1. SiH2I2 adsorbed on Ru/Si-terminated CsCl-type RuSi(110) precovered with 6.2 CO per nm², 0.97 nm² cell: rev-vdW-DF2 (remark: it may split as it lands) shortest Si–Ru bond length between adsorbate and surface 2.46 Å, shortest H–Ru bond length between adsorbate and surface 1.70 Å, r(I–Si) within the adsorbate 2.48 Å, r(Si–H) within the adsorbate 1.74 Å